First-principles data

DFT-PBEsol run on δ-Pd2Al3 (space group P-3m1), at 1.5 GPa finished: wavenumber of the lowest-lying optical phonon at the Brillouin zone centre (negative if imaginary) = 150.2 cm⁻¹
DFT-PBEsol run on ZrPd2O6 (space group P-31m) finished: wavenumber of the lowest-lying optical phonon at the Brillouin zone centre (negative if imaginary) = 193.9 cm⁻¹
BEEF-vdW run on HfZrZn (space group P63/mmc) finished: wavenumber of the lowest-lying optical phonon at the Brillouin zone centre (negative if imaginary) = 52.79 cm⁻¹
hybrid DFT (HSE06) run on ZrV2C2 (space group R-3m), on the lattice of TaV2C2 finished: wavenumber of the lowest-lying optical phonon at the Brillouin zone centre (negative if imaginary) = 144.5 cm⁻¹
DFT (r2SCAN) run on CdAlSbSe (space group R3m), under biaxial strain of -2% in the (0001) plane finished: wavenumber of the lowest-lying optical phonon at the Brillouin zone centre (negative if imaginary) = 43.53 cm⁻¹
DFT-PBEsol run on TaVGa2 (space group Amm2), under biaxial strain of +0.8% in the (001) plane finished: wavenumber of the lowest-lying optical phonon at the Brillouin zone centre (negative if imaginary) = 71.99 cm⁻¹
HSE12s run on NiRhAl2 (space group Fm-3m) finished: wavenumber of the lowest-lying optical phonon at the Brillouin zone centre (negative if imaginary) = 164.4 cm⁻¹
rVV10 run on BP (space group P-6m2), uniaxial strain ∥ [1-100]: -3% finished: wavenumber of the lowest-lying optical phonon at the Brillouin zone centre (negative if imaginary) = 35.83 cm⁻¹